Calculated properties

According to r2SCAN+rVV10, a (001) slab of monoclinic C₂H₄B₇N₇ (space group Pm) has a surface energy per unit area of 0.10 J m⁻².
At the HSE06 level, orthorhombic Pd₃Pt₅Se₈ (space group Pmmm) shows a formation energy per atom of -0.50 eV/atom.